Computed values

According to HSE06, tetragonal PtRb$_{2}$Cl$_{4}$F$_{2}$ (space group No. 139) has a calculated min. direct gap of 3.22 eV, a calculated E$_{g}$^SOC of 3.14 eV and a calculated min. direct gap (incl. SOC) of 3.14 eV.
At the r2SCAN level, tetragonal Ga$_{6}$Pu (space group No. 125) shows a V/N of 19.3 Å^3/atom.
At the r2SCAN level, rhombohedral La$_{4}$N$_{3}$S (space group No. 166) shows a S 3p electron count per atom (filled states) of 4.6 and an occupied S 3p band center relative to the Fermi level of -4.04 eV.
At the r2SCAN+rVV10 level, orthorhombic PaBrCl$_{4}$ (space group No. 58) shows an electric field gradient V$_{zz}$ at Pa of 51.4 ×10²¹ V/m², an EFG asymmetry (Pa) of 0.03, an electric field gradient V$_{zz}$ at Br of 21.6 ×10²¹ V/m², an EFG asymmetry (Br) of 0.02, an abs(C$_{Q}$) for Br of 161 MHz and a highest ν$_{NQR}$(Br) of 80.4 MHz.
According to r2SCAN, tetragonal Pt (space group No. 139) has a Pt 5d electron count per atom (filled states) of 8.9 and an occupied Pt 5d band center relative to the Fermi level of -3.33 eV.
At the r2SCAN level, orthorhombic Sn$_{3}$WNb$_{12}$ (space group No. 47) shows a Re ε$_{r}$ at 633 nm wavelength of -5.0 and an imaginary part of the relative permittivity at 633 nm of 28.
At the r2SCAN level, trigonal Co$_{2}$MgSrGe$_{2}$ (space group No. 164) shows a ρλ figure of merit along the worst transport axis of 138 ×10⁻¹⁶ Ω m².
According to r2SCAN, the 193Ir nuclear gamma resonance (NGR) spectrum of tetragonal AlFeIr$_{2}$ (space group No. 123) has a δ$_{IS}$ (Ir, rel. to Ir metal) of -0.29 mm/s.
At the r2SCAN level, Ca2ZnAl2 (space group C2/m) shows a partial DOS of Ca 3d states at E$_{F}$ per eV and Ca atom of 0.52, a partial DOS of Zn 3d states at E$_{F}$ per eV and Zn atom of 0.012 and a partial DOS of Al 3p states at E$_{F}$ per eV and Al atom of 0.80.
According to r2SCAN, orthorhombic WV (space group No. 74) has a bulk modulus K of 254 GPa.
At the r2SCAN level, cubic GaNiTa (space group No. 216) shows a Pugh ratio (K/G) of 1.80, a longitudinal speed of sound of 5.36 km/s, a v$_{t}$ of 3.03 km/s, a mean sound velocity v$_{m}$ of 3.37 km/s, a Debye temperature θ$_{D}$ of 403 K and a κ$_{min}$ of 1.0 W/m-K.
According to r2SCAN, Sr2ScPt3Ge4 (space group P-4m2) has a width of the photon-energy range with hyperbolic dispersion of 0.00 eV and a mean imaginary dielectric constant ε₂ due to interband transitions at wavelengths of 800 to 2500 nm of 29.
According to r2SCAN, trigonal RuBiBaO$_{6}$ (space group No. 149) has an electron effective mass of 3.90 m₀.
According to r2SCAN, orthorhombic BiY$_{3}$O$_{7}$ (space group No. 63) has a bulk modulus K of 157 GPa.
According to r2SCAN, SrSbF7 (space group P-1) has an elastic tensor component C$_{45}$ of 0.7 GPa, an elastic tensor component C$_{46}$ of 0.7 GPa and an elastic tensor component C$_{56}$ of 3.2 GPa.
According to r2SCAN, rhombohedral VCrMn$_{2}$Se$_{6}$ (space group No. 146) has a calculated E$_{g}$ of 0.00 eV.